Crystal & Space group & Case & Functional & Remark & Result & observed \\
\hline
willemite-II silicon nitride & - & -1.2% biaxial strain in the (111) plane & GGA-PBEsol & doubtful & m$_{h}$* (harmonic average over directions) 1.287 m_0 & - \\
AgCuCr$_{2}$O$_{4}$ & C2/m, monoclinic & - & GGA-PBEsol & - & m$_{h}$* (harmonic average over directions) 1.239 m_0; highest spin magnetic moment among all atomic sites 2.363 μB & - \\
TaVO$_{5}$ & Pm, monoclinic & at 1.5 GPa & r2SCAN+rVV10 & - & m$_{h}$* (harmonic average over directions) 1.915 m_0 & - \\
InGaSe$_{2}$ & P3m1, trigonal & - & PBE+D3(BJ) & - & m$_{h}$* (harmonic average over directions) 0.164 m_0 & - \\
Ge$_{2}$TiZrO$_{6}$ & P4/mmm, tetragonal & - & r2SCAN+rVV10 & doubtful & m$_{h}$* (harmonic average over directions) 1.620 m_0 & - \\
Ba$_{2}$PbWO$_{6}$ & I4/m, tetragonal & on the lattice of Ba2CaWO6 & GGA-PBEsol & - & m$_{h}$* (harmonic average over directions) 0.355 m_0 & - \\
27R-silicon carbide & - & -2.4% uniaxial strain along [1-100] & GFN1-xTB (tight binding) & - & m$_{h}$* (harmonic average over directions) 1.043 m_0 & unstrained SiC (alpha, wurtzite, P63mc): hole mass = 1 m_e (300 K) \\
lead zirconate & Amm2, orthorhombic & -3% biaxial strain in the (001) plane, other dimensions held & GGA-PBE & - & m$_{h}$* (harmonic average over directions) 0.547 m_0; mean in-plane normal stress in the tension-positive convention -10.91 GPa & - \\
CdZn3Se4 & Pmm2 & - & PBE+D3 & - & m$_{h}$* (harmonic average over directions) 0.198 m_0 & - \\
SnGe3Si2N8 & Pm & +1.6% uniaxial strain along [100] & mBJ & doubtful & m$_{h}$* (harmonic average over directions) 2.027 m_0 & - \\
CdZn$_{2}$Te$_{3}$ & C222$_{1}$, orthorhombic & +2.25% biaxial strain in the (100) plane & r²SCAN & - & m$_{h}$* (harmonic average over directions) 0.227 m_0; E$_{strain}$ 4.834 meV atom⁻¹; mean in-plane normal stress in the tension-positive convention 1.182 GPa & - \\
GaAlO$_{3}$ & Cm, monoclinic & - & GGA-PBEsol & - & m$_{h}$* (harmonic average over directions) 3.810 m_0 & - \\
In2B3N3P2 & Cm & at 5 GPa & GLLB-SC & - & m$_{h}$* (harmonic average over directions) 0.624 m_0 & - \\
octalithium plumbate & R$\bar{3}$, rhombohedral & -0.8% uniaxial strain along [0001] & r²SCAN & doubtful & m$_{h}$* (harmonic average over directions) 1.599 m_0 & - \\
Ca$_{2}$ZrTiO$_{6}$ & Pmm2, orthorhombic & - & GGA-PBE & doubtful & m$_{h}$* (harmonic average over directions) 1.755 m_0 & - \\
Be$_{4}$I$_{5}$Br$_{3}$ & P1, triclinic & - & PBE+D3(BJ) & - & m$_{h}$* (harmonic average over directions) 2.717 m_0 & - \\
InScNP & P3m1, trigonal & - & LDA & - & m$_{h}$* (harmonic average over directions) 0.319 m_0; arithmetic mean of the Voigt and Reuss shear moduli 31.49 GPa; Hill-averaged Young's modulus 85.37 GPa; elastic modulus C$_{11}$ 161.2 GPa; elastic modulus C$_{12}$ 84.24 GPa & - \\
cesium manganese chloride & R$\bar{3}$m, rhombohedral & -3% uniaxial strain along [1-100] & GGA-PBEsol & not the ground state; doubtful & m$_{h}$* (harmonic average over directions) 1.306 m_0 & - \\
Ga$_{2}$AlN$_{3}$ & P3m1, trigonal & +3% uniaxial strain along [11-20] & r2SCAN+D3(BJ) & - & m$_{h}$* (harmonic average over directions) 0.486 m_0; E$_{strain}$ 8.821 meV atom⁻¹; uniaxial stress (+ tensile, − compressive) 8.503 GPa & - \\
In4PAs3 & Cm & - & r²SCAN & - & m$_{h}$* (harmonic average over directions) 0.061 m_0 & - \\
ScBiSb2S6 & - & sheet & r²SCAN & - & m$_{h}$* (harmonic average over directions) 0.960 m_0 & - \\
thallium manganese fluoride & Pm$\bar{3}$m, cubic & +2.25% uniaxial strain along [001] & PBEsol+U & doubtful & m$_{h}$* (harmonic average over directions) 3.318 m_0 & - \\
Ge$_{2}$SSe & P2$_{1}$/c, monoclinic & - & LDA & - & m$_{h}$* (harmonic average over directions) 0.368 m_0; maximum phonon frequency at Γ (simulation cell) 286.7 1/cm; configurational energy (Pm ordering taken as zero) -0.822 meV atom⁻¹ & - \\
BaSn$_{3}$O$_{4}$ & Cm, monoclinic & on the lattice of PbSn3O4 & GGA-PBE & - & m$_{h}$* (harmonic average over directions) 1.383 m_0 & - \\